Q: What does r2SCAN meta-GGA give for Y at the Zr position (Y_Zr) in tetragonal ZrNbO₄ (P4̄m2) (site fraction 1/4)?
A: The ΔE_sub is -1.51 eV.